Within GGA-PBEsol, Fe_Ta at the 1/2⟨111⟩ edge dislocation in Ta in Im-3m (1/2⟨111⟩(110) slip system, dislocation line along ⟨112⟩, one defect every 8.0 Å along the dislocation) is found to have a distance between Fe and its closest neighboring atom in the bulk of 2.75 angstrom and a Löwdin atomic charge on Fe (bulk) of 0.37 e.
Fe on Ga's site at the Ga core of the 30° Shockley partial in GaSb in F-43m (Burgers vector 1/6⟨112⟩, line along ⟨110⟩, glide plane (111), core structure: glide set, with its core atoms paired along the line, one defect per 17.3 Å of line) was studied in r²SCAN, where its nearest-neighbor distance of Fe in bulk, q = -1 equals 2.61 angstrom, its Löwdin atomic charge on Fe in the bulk (q = -1) equals 0.85 e and its m_Hirshfeld(Fe) in the bulk, q = -1 equals 3.32 μB.